* diamond-cubic germanium, Ti interstitial (Ti_{i}), at the measured lattice, charge +2, spin 1, about C3v symmetry, nucleus: Ge with 4 Ge at 2.45 to 2.57 Å and 1 Ti at 2.83 Å, 2.83 Å from the atom with the most spin, mean of 3 alike: DD-PBE0 on HSE06 geometries (remark: the isotropic part lacks core polarization) a_iso(⁷³Ge) 1.58 MHz, ⁷³Ge dipolar hyperfine constant T (A∥ = a_iso + 2T) -0.69 MHz
* monoclinic zirconium(IV) oxide, La–Ge complex (La_{Zr}–Ge_{Zr}), charge 0, spin 1/2, about C1 symmetry, nucleus: Ge with 6 O at 1.87 to 2.03 Å, part of the defect, 2.92 Å from the atom with the most spin: hybrid DFT (HSE06) (remark: a lower, rearranged state exists; the isotropic part lacks core polarization) a_iso(⁷³Ge) 5.09 MHz, ⁷³Ge dipolar hyperfine constant T (A∥ = a_iso + 2T) 0.18 MHz
* wurtzite AlN (P63mc), Ge on Al's site next to O on N's site, charge +1, spin 1/2, about Cs symmetry, nucleus: Ge with 3 N at 1.89 to 1.90 Å, part of the defect and with the most spin: DD-PBE0 on HSE06 geometries (remark: this charge is never the stable one; the isotropic part lacks core polarization) a_iso(⁷³Ge) -557 MHz, ⁷³Ge dipolar hyperfine constant T (A∥ = a_iso + 2T) -21.6 MHz
* alpha-quartz germanium(IV) oxide (P3_121, #152), H–Hf complex (H_{i}–Hf_{Ge}), charge 0, spin 1/2, about C1 symmetry, nucleus: Ge with 4 O at 1.76 to 2.18 Å, with the most spin: DD-PBE0 on HSE06 geometries (remark: this charge is never the stable one; the isotropic part lacks core polarization) a_iso(⁷³Ge) -571 MHz, ⁷³Ge dipolar hyperfine constant T (A∥ = a_iso + 2T) -16.2 MHz
* zinc-blende SiGe (F-43m), interstitial Zn, an ordered alloy, charge +1, spin 1/2, about Td symmetry, nucleus: Ge with 4 Si at 2.40 to 2.47 Å and 1 Zn at 2.83 Å, 2.83 Å from the atom with the most spin, mean of 6 alike: DD-PBE0 on HSE06 geometries (remark: the isotropic part lacks core polarization) a_iso(⁷³Ge) -12.6 MHz, ⁷³Ge dipolar hyperfine constant T (A∥ = a_iso + 2T) -0.38 MHz